DFT results

Calculations on gaseous (CH2SiCl2)2 (name: 1,1,3,3-tetrachloro-1,3-disilacyclobutane) with ωB97X-D3(BJ) yield a per-atom Cl Hirshfeld charge of -0.10 e, a per-atom Si Hirshfeld charge of 0.37 e and a net Hirshfeld charge on each CH$_2$ fragment of -0.16 e.
With ωB97X-D3(BJ), we obtain for gaseous CH2ClCH2Cl (name: 1,2-dichloroethane) a per-atom Cl Hirshfeld charge of -0.06 e and a net Hirshfeld charge on each CH$_2$ fragment of 0.06 e.